Computed values

Compound, Case, Functional, Remark, Result
amorphous InGaZnO₄ cooled from the melt at 270 K/ps, "24 Ga atoms, defect-free, quenched sample 5", LAK on r²SCAN geometries, such values missed their lab check; a learned potential made the glass, average absolute nuclear quadrupole coupling constant C_Q of ⁷¹Ga across all sites 19.2 MHz; mean absolute ⁷¹Ga quadrupolar coupling constant C_Q over the 16 sites coordinated by 4 O atoms 18.5 MHz; mean absolute ⁷¹Ga quadrupolar coupling constant C_Q over the 8 sites coordinated by 5 O atoms 20.8 MHz
amorphous HfO₂ film surface with an areal OH density of 6.7/nm², "reaction O-H* + Hf(NMe2)4 → O-Hf(NMe2)3* + HNMe2 (Hf(NMe2)4 = tetrakis(dimethylamido)hafnium) at a full inhibitor layer of trichloro(propyl)silane (bound by Si(nPr)Cl3 + H* → SiC3H7Cl2* + HCl; 2.5 per nm²), 1.19 nm² cell", r²SCAN+rVV10, "not checked against measurements; a surface atom is drawn up, over an unknown barrier; one patch of a glass that a learned potential made; other bonds change too; the separated products may be too high", "reaction energy including product desorption, relative to the separated reactants -1.42 eV"